A neutral Pt-on-Cm antisite in CmPt2 (Fd-3m) (24-atom cell, Cm-rich) was studied in LDA, where its E_form equals 3.55 eV.
Within HSE06, H substituting for O (site 1 of 3) in SiO2 (Ama2) (1 in 32) is found to have a computed largest spacing between adjacent energy levels near the Fermi level of 4.256 eV, a computed HOMO-LUMO energy gap ΔEHL of 2.276 eV, a total magnetization of the cell of 1 μB and a max. atomic spin moment ms of 0.098 μB. Experiment gives undoped SiO2 (phase not stated) a band gap of 9.0 eV (300 K).
A Ge substitutional on Se (GeSe) (site 1 of 2) in 4Hb-tantalum(IV) selenide (1-in-24 replacement) was studied in HSE06 (remark: doubtful: it includes the strain energy of another functional's geometry), where its substitution energy E_sub equals 2.28 eV.
A (112̄0) slab of La₂PtPd intermetallic (R3̄m, #166) (6.3-Å-thick slab) was studied in PBEsol, where its electronic DOS in a window of about ±0.2 eV centered on the Fermi energy equals 0.684 states/eV per atom.
Within HSEsol, ZrGe2O6 (P-31m) is found to have a computed VBM–CBM gap of 5.28 eV.
A neutral vacant Bi site (VBi) (site 3 of 3) in Sr₄Sn₂Bi₅ intermetallic (P1̄, #2) (33-atom cell, chemical potentials of the pure elements) was studied in r²SCAN, where its E_form equals 0.47 eV.
A neutral vacant N site (VN) (site 2 of 3) in Nb₃Ta₂C₂N₃ (P3m1, #156) (40 atoms per supercell) was studied in PBEsol, where its electronic DOS in a window of about ±0.4 eV centered on the Fermi energy equals 0.424 states/eV per atom.
A (100) slab of Ba₂In₃Bi₂ intermetallic (C2/m, #12) (5.8-Å-thick slab) was studied in r²SCAN (remark: doubtful: it includes the strain energy of another functional's geometry), where its surface energy equals 0.35 J m-2.
NbPt₆In intermetallic (P4/mmm, #123) was studied in r²SCAN, where its electronic DOS in a window of about ±0.4 eV centered on the Fermi energy equals 0.350 states/eV per atom.
Within r²SCAN+rVV10, an atomically thin sheet of TlOCl (thallium(III) oxychloride) (Pmmn, #59) (2-layer) is found to have an electron affinity χ of 6.55 eV.
Hg substituting for Zn in BaCaZnS3 (Cmcm) (1 in 6) was studied in PET-OMat-S (machine-learned potential), where its substitution energy E_sub equals 1.50 eV.
Nb₅Fe intermetallic (P4/mmm, #123) was studied in LDA (remark: doubtful), where its magnetic moment per atom equals 0.05 μB per atom.